Calculated properties

Calculations on Ge3LaTi [P6_3/mmc] with r2SCAN yield a density of 6.58 g/cm³, an energy above competing phases of -55 meV/atom, a cohesive energy of 4.83 eV/atom and a states at Fermi level of 0.25 per eV per atom.
With HSE06, we obtain for La7BiTi8Sb8O48 [P312] a density of 5.66 g/cm³ and an energy above competing phases of 4 meV/atom.
Calculations on Ag2PdRb2Te3 [P2_1/m] with r2SCAN+rVV10 yield a density of 6.17 g/cm³, an energy above competing phases of 61 meV/atom, a cohesive energy of 3.09 eV/atom and a states at Fermi level of 0.32 per eV per atom.
Calculations on CaMn2B2C [I4/mmm] with r2SCAN yield a density of 4.04 g/cm³, a cohesive energy of 4.98 eV/atom and a states at Fermi level of 0.283 per eV per atom.
With r2SCAN, we obtain for PdTe2Zr [R-3m] a density of 7.60 g/cm³, an energy above competing phases of 381 meV/atom, a cohesive energy of 4.11 eV/atom and a states at Fermi level of 0.43 per eV per atom.
With r2SCAN+U, we obtain for Cu2ZnO4 [I41/amd] a density of 5.59 g/cm³ and an energy above competing phases of 75 meV/atom.
Calculations on Li4Ca3Si2N6 [C2/m] with r2SCAN yield a density of 2.87 g/cm³, an energy above competing phases of -28 meV/atom and a cohesive energy of 4.53 eV/atom.
With PBEsol, we obtain for Cs2Ge5La4Se7Y2 [P1] a density of 5.21 g/cm³, an energy above competing phases of 141 meV/atom and a states at Fermi level of 0.17 per eV per atom.
With r2SCAN, we obtain for GeHfNdO8Ta [C2] a density of 8.32 g/cm³ and an energy above competing phases of 53 meV/atom.
With optB86b-vdW, we obtain for InF [Cmcm] a density of 5.22 g/cm³ and an energy above competing phases of 54 meV/atom.
Calculations on IrZr2 [I4/mcm] with r2SCAN yield a density of 10.19 g/cm³, an energy above competing phases of 33 meV/atom, a cohesive energy of 6.89 eV/atom and a states at Fermi level of 0.97 per eV per atom.
With r2SCAN, we obtain for N4Ta2Zr [Cmcm] a density of 10.80 g/cm³, an energy above competing phases of 34 meV/atom, a cohesive energy of 7.24 eV/atom and a states at Fermi level of 0.43 per eV per atom.
With r2SCAN, we obtain for ordered In0.5Ga0.5P [I-42d] a density of 4.48 g/cm³, an energy above competing phases of 22 meV/atom and a cohesive energy of 3.43 eV/atom.
Calculations on Ni6Si2Tm3 [Im-3m] with r2SCAN yield a density of 9.47 g/cm³, an energy above competing phases of -16 meV/atom and a states at Fermi level of 0.24 per eV per atom.
Calculations on Ca16O32PbSi7 [Pm] with PBE0 yield a density of 3.28 g/cm³ and an energy above competing phases of 19 meV/atom.
With r2SCAN, we obtain for Ca8Gd15MnO32 [C2/m] a density of 5.95 g/cm³, an energy above competing phases of 93 meV/atom and a cohesive energy of 6.47 eV/atom.
Calculations on Ca3Pb13Pd4 [Pmma] with r2SCAN yield a density of 10.01 g/cm³, an energy above competing phases of 18 meV/atom, a cohesive energy of 3.32 eV/atom and a states at Fermi level of 0.40 per eV per atom.
Calculations on Sr3CuO2(O2)2 [P21/c] with r2SCAN+U+rVV10 yield a density of 4.82 g/cm³.
With r2SCAN, we obtain for Ge5RbY4 [Cmcm] a density of 4.88 g/cm³, a cohesive energy of 4.46 eV/atom and a states at Fermi level of 0.503 per eV per atom.
With r2SCAN+rVV10, we obtain for PtS4Ti [P4_122] a density of 5.29 g/cm³, an energy above competing phases of 68 meV/atom and a cohesive energy of 4.78 eV/atom.
Calculations on Ta4CN3 [Fdd2] with r2SCAN yield a density of 14.78 g/cm³, a cohesive energy of 7.82 eV/atom and a states at Fermi level of 0.441 per eV per atom.
With r2SCAN, we obtain for Bi3C4Ga2Ti8 [R3m] a density of 6.65 g/cm³, an energy above competing phases of 21 meV/atom, a cohesive energy of 5.42 eV/atom and a states at Fermi level of 0.30 per eV per atom.
Calculations on CuIr [R-3m] with r2SCAN yield a density of 16.21 g/cm³, an energy above competing phases of 84 meV/atom, a cohesive energy of 5.41 eV/atom and a states at Fermi level of 0.98 per eV per atom.
With r2SCAN, we obtain for V3O7 [P4/nmm] a density of 3.81 g/cm³, an energy above competing phases of 3 meV/atom, a cohesive energy of 5.92 eV/atom and a states at Fermi level of 0.07 per eV per atom. As measured, V3O7 (C2/c) has a density of 3.61 g/cm³.
With r2SCAN+rVV10, we obtain for GaAl6Sb7 [R3] a density of 4.42 g/cm³, an energy above competing phases of 1 meV/atom and a cohesive energy of 3.45 eV/atom.
Calculations on AlBiNaReRu2Ti3 [I-4m2] with r2SCAN yield a density of 8.02 g/cm³, a cohesive energy of 5.15 eV/atom and a states at Fermi level of 0.35 per eV per atom.
Calculations on Nb4Pb2Ta19 [P4/mmm] with r2SCAN yield a density of 14.79 g/cm³, an energy above competing phases of 33 meV/atom, a cohesive energy of 7.28 eV/atom and a states at Fermi level of 1.17 per eV per atom.
Calculations on CoSn2 [I4/mcm] with r2SCAN yield a density of 9.04 g/cm³, a cohesive energy of 3.64 eV/atom and a states at Fermi level of 0.294 per eV per atom.
With r2SCAN, we obtain for TiMn2Co4Sb3 [P3m1] a density of 8.27 g/cm³, an energy above competing phases of 39 meV/atom, a cohesive energy of 4.05 eV/atom and a states at Fermi level of 0.29 per eV per atom.
Calculations on ordered HgTe0.2S0.8 [I-4] with r2SCAN+rVV10 yield a density of 7.69 g/cm³, an energy above competing phases of 44 meV/atom and a cohesive energy of 2.03 eV/atom.
With r2SCAN, we obtain for As2Ga4O9 [Cccm] a density of 5.30 g/cm³, an energy above competing phases of 72 meV/atom and a cohesive energy of 4.59 eV/atom.
Calculations on BeCe6O12 [R-3] with PBEsol yield a density of 6.60 g/cm³, an energy above competing phases of 210 meV/atom and a states at Fermi level of 1.36 per eV per atom.